First-principles data

Within PBEsol, the (100) surface of NbNiAs (space group Pnma) (12.5 Å film) is found to have a work function of 4.89 eV.

Within SG4, the (100) Hf3RhCo2 surface (space group Cmmm, orthorhombic) (slab thickness = 9.0 Å) is found to have a work function of 3.85 eV.

Within r2SCAN, the (101) B11 TiAg surface (slab thickness = 5.4 Å) is found to have a work function of 3.88 eV.

the (110) W4Rh5Zn surface (space group P4/mmm, tetragonal) (slab thickness = 7.8 Å) was studied in LDA, where its work function equals 4.64 eV.

the (100) LaAu2GaSi surface (space group P4/nmm, tetragonal) (slab thickness = 8.7 Å) was studied in HISS, where its work function equals 4.27 eV.

A (0001)-oriented film of calcium metal (thickness ≈ 13 Å, Sr substituted for the outermost Ca) was studied in HSE06, where its work function equals 3.06 eV.

Within LDA, the (100) Ta7Mo surface (space group I4/mmm, tetragonal) (slab thickness = 11.5 Å) is found to have a work function of 4.57 eV.

the (110) Pt2Ni3Al5 surface (space group P4/mmm, tetragonal) (slab thickness = 4.2 Å) was studied in PBEsol, where its work function equals 4.91 eV.